Simulation summary

[PET-OMat-S (machine-learned potential)] WNiIrRh (I-4m2): isotropic shear modulus μ (Hill approximation) = 135.8 GPa, Young's modulus (Voigt–Reuss–Hill average) = 352.1 GPa, elastic constant C11 = 399.4 GPa, elastic constant C12 = 211.7 GPa, elastic constant C13 = 233.4 GPa, elastic constant C33 = 443.3 GPa